compound, symmetry, case, method, remark, result
rhombohedral titanium tantalum carbide (Ti₅Ta₃C₄), No. 160, "neutral vacant C site (next to 2 Ta and 4 Ti), supercell size: 24 atoms", PBEsol, -, electronic density of states near the Fermi level (within about 0.4 eV) 0.688 states/eV per atom
orthorhombic Sn₅Ge₈Si, No. 44, -, r²SCAN+SOC, -, electronic density of states near the Fermi level (within about 0.4 eV) 0.067 states/eV per atom
monoclinic CaMg₂Zn₉ intermetallic, No. 12, "neutral vacant Zn site (site 2 of 3), supercell size: 36 atoms", HISS, -, electronic density of states near the Fermi level (within about 0.4 eV) 0.236 states/eV per atom
Zr3C2, R-3m, "neutral C vacancy, 35-atom cell", HSE06, -, electronic density of states near the Fermi level (within about 0.4 eV) 0.427 states/eV per atom
tetragonal gold copper aluminum sulfide (AuCu₂AlS₄), No. 121, "substitutional Zn on the Al site, 1 out of 4", r²SCAN+SOC, -, electronic density of states near the Fermi level (within about 0.4 eV) 0.604 states/eV per atom
trigonal titanium rhodium phosphide (TiRhP), No. 157, "neutral Ti-on-Rh antisite defect, supercell size: 27 atoms", PBEsol, -, electronic density of states near the Fermi level (within about 0.4 eV) 0.666 states/eV per atom
monoclinic AgAl intermetallic, No. 11, -, r2SCAN, -, electronic density of states near the Fermi level (within about 0.4 eV) 0.219 states/eV per atom
triclinic In₆Al₂N₅P₃, No. 1, "substitutional Co on the Al site (next to 1 N), 1 out of 4", r2SCAN, "doubtful: the average over energy may be far from the value at the Fermi level itself, and can even change the other way", electronic density of states near the Fermi level (within about 0.4 eV) 0.098 states/eV per atom
cubic FeIr₇ intermetallic, No. 225, "neutral H interstitial, supercell size: 32 atoms", HSE12s, -, electronic density of states near the Fermi level (within about 0.4 eV) 0.547 states/eV per atom; net spin magnetic moment per cell 0.005 Bohr magnetons; maximum site-projected spin moment 3.940 Bohr magnetons
Ni6Zn2N, P4/mmm, "In substituting for Zn, 1 in 8", LDA, -, electronic density of states near the Fermi level (within about 0.4 eV) 0.757 states/eV per atom
Sr3Au2, R-3, "In substituting for Au, 1 in 12", optB88-vdW, -, electronic density of states near the Fermi level (within about 0.4 eV) 0.725 states/eV per atom
cubic lithium strontium ruthenium oxide (LiSr₂RuO₆), No. 225, "neutral vacant Sr site, supercell size: 40 atoms", HSEsol, -, electronic density of states near the Fermi level (within about 0.4 eV) 0.299 states/eV per atom